Computed values

MoLa2MgO6 (R-3, No. 148), neutral Mg antisite on the La site, 30-atom supercell by HSE06 hybrid DFT → average DOS within approximately ±0.4 eV of the Fermi level 0.115 states/eV per atom, spin polarization near EF 100 %, net magnetic moment of the simulation cell (spin only) 5 μ_B, max. atomic spin moment ms 1.070 μ_B
Al3AgTi2 (C2/m, No. 12), Au replacing Ag, 1-in-6 replacement by r2SCAN+SOC → average DOS within approximately ±0.4 eV of the Fermi level 0.477 states/eV per atom
Hg2CuTi-type CoMn2Ge, neutral Mn antisite on the Ge site, 32-atom supercell by AM05 (remark: doubtful) → average DOS within approximately ±0.4 eV of the Fermi level 0.814 states/eV per atom, spin polarization near EF 56.98 %, net magnetic moment of the simulation cell (spin only) 27.12 μ_B, max. atomic spin moment ms 3.031 μ_B
Zr2Sn6S11BrTe4 (Cm) by SCAN+rVV10 → average DOS within approximately ±0.4 eV of the Fermi level 0.224 states/eV per atom
Ba6Mg7 (R-3m) by r2SCAN meta-GGA → average DOS within approximately ±0.4 eV of the Fermi level 0.988 states/eV per atom
W3NbSe6Te2 (P3m1, No. 156) by HSE06 hybrid DFT → average DOS within approximately ±0.4 eV of the Fermi level 0.194 states/eV per atom
Ga2InRuSc4 (R-3m, No. 166), Hf replacing Sc (14-fold site), 1-in-16 replacement by GGA-PBEsol → average DOS within approximately ±0.4 eV of the Fermi level 0.482 states/eV per atom
Ni3Fe2Mn (P4/mmm, No. 123), Au replacing Ni (site 4 of 4), doped with 16.7% gold by r2SCAN meta-GGA → average DOS within approximately ±0.4 eV of the Fermi level 0.578 states/eV per atom, spin polarization near EF -53.55 %, net magnetic moment of the simulation cell (spin only) 23.19 μ_B, max. atomic spin moment ms 3.801 μ_B
Ca2BiAs (P4/mmm), Sn substituting for Bi, 1 in 8 by OFR2 → average DOS within approximately ±0.4 eV of the Fermi level 0.401 states/eV per atom
Hf3TaS2Se6 (P2/m) by DFT-LDA → average DOS within approximately ±0.4 eV of the Fermi level 0.315 states/eV per atom
TaV3Pt8Ni4 (I222) by r2SCAN meta-GGA → average DOS within approximately ±0.4 eV of the Fermi level 0.796 states/eV per atom, spin polarization near EF 44.58 %, max. atomic spin moment ms 1.209 μ_B, ΔH_mix relative to TaPt2Ni (I-4m2) and VPt2Ni (I-4m2) -2.422 meV atom⁻¹
CuZrGe2 (P4/nmm, No. 129) by HSEsol → average DOS within approximately ±0.4 eV of the Fermi level 0.307 states/eV per atom
Ba8Bi5Te (I-4), Sb substituting for Bi (site 2 of 2), 1 in 10 by HSE06 hybrid DFT → average DOS within approximately ±0.4 eV of the Fermi level 0.610 states/eV per atom
AuHf4C2S (P-6m2, No. 187) by AM05 → average DOS within approximately ±0.4 eV of the Fermi level 0.428 states/eV per atom
Bi9La2Ca (P4/mmm, No. 123) by HSE06 hybrid DFT → average DOS within approximately ±0.4 eV of the Fermi level 0.476 states/eV per atom
Al3CuPd4 (P4/mmm, No. 123), neutral Pd vacancy defect (8-fold site), 32-atom supercell by HSE06 hybrid DFT → average DOS within approximately ±0.4 eV of the Fermi level 0.258 states/eV per atom
Sr6CuAg5Zn6 (P-62m) by HSE12s → average DOS within approximately ±0.4 eV of the Fermi level 0.560 states/eV per atom
CaCoCuGe2 (I-4m2), neutral Ge-on-Cu antisite, 25-atom cell by HSEsol (remark: doubtful: the cells may be in different spin or electronic states, so their differences needn't come from the stated change) → average DOS within approximately ±0.4 eV of the Fermi level 0.242 states/eV per atom, spin polarization near EF -5.54 %, net magnetic moment of the simulation cell (spin only) 9.115 μ_B, max. atomic spin moment ms 1.823 μ_B
Zn2Rh4TiGe (P4/mmm, No. 123), Pb replacing Ge, 1-in-4 replacement by HISS → average DOS within approximately ±0.4 eV of the Fermi level 0.228 states/eV per atom
BiPd14Pt (Amm2, No. 38), neutral Pd vacancy defect (site 5 of 7), 32-atom supercell by GGA-PBEsol → average DOS within approximately ±0.4 eV of the Fermi level 1.460 states/eV per atom
ZrHf3S5Te3 (P3m1, No. 156), neutral Te antisite on the S site (site 1 of 5), 48-atom supercell by rVV10 → average DOS within approximately ±0.4 eV of the Fermi level 0.255 states/eV per atom
Mo2GaC MAX phase (P63/mmc), W substituting for Mo, 1 in 16 by GGA-PBEsol → average DOS within approximately ±0.4 eV of the Fermi level 0.577 states/eV per atom
rock-salt indium monoarsenide, Sn replacing In, 1-in-16 replacement by GGA-PBEsol → average DOS within approximately ±0.4 eV of the Fermi level 0.536 states/eV per atom
La3Pd4Ge4 (C2/m), Si substituting for Ge (5-fold site), 1 in 12 by r2SCAN meta-GGA → average DOS within approximately ±0.4 eV of the Fermi level 0.611 states/eV per atom